Computed values

compound & space group & case & method & remark & result \\
\hline
Ge8Se7S & P-1 & F on Se's site, site 2i at 0.03 0.52 0.15, in the growth that favours it most & r2SCAN+rVV10 with HSE06 band edges & - & defect formation energy E^f for a mid-gap Fermi level 1.38 eV \\
Cs$_{4}$Mg$_{3}$H$_{10}$ & Cmce & Mg self-interstitial & DD-RSH-CAM & further charges may be stable & charge-state transition level (2+/+) referenced to the VBM 3.22 eV; charge-state transition level (2+/+) under the CBM 2.43 eV; charge-state transition level (+/0) referenced to the VBM 3.96 eV; charge-state transition level (+/0) under the CBM 1.69 eV \\
Li3Ga2 & R-3m & (10-11) surface, ending in Li over Ga, Li and Ga & r2SCAN meta-GGA & - & isotropic part of the surface stress tensor (positive for tension) 1.1 N/m \\
Si$_{2}$N$_{2}$O & Cmc2$_{1}$ & O-on-N antisite defect next to an O-on-N antisite defect & HSE06 hybrid DFT & the host may rearrange around O_N–O_N(-1) & charge-state transition level (-/2-) referenced to the VBM 5.29 eV; charge-state transition level (-/2-) under the CBM 1.31 eV \\